DFT results

| compound | system | method | remark | mean internuclear distance r of the bonds taking part in the stretch [angstrom] | Cartesian interatomic force constant along the bond [eV/Å²] |
|---|---|---|---|---|---|
| α-cristobalite SiO2(101) with 4.9 single silanols per nm² | band of the antisymmetric C-H stretch of CH3 bonded to N (the lower in wavenumber of 2 such; 3 modes per cell) at the reacting site after the step O-SiMe3* + Sn(NMe2)4 → O-Sn(NMe2)3* + SiMe3(NMe2) (earlier: SiMe3(NMe2) binds at O-H and loses NMe2 as HNMe2), 1.6 nm² cell | r2SCAN+rVV10 | the product may have lower forms | 1.097 | 28.8 |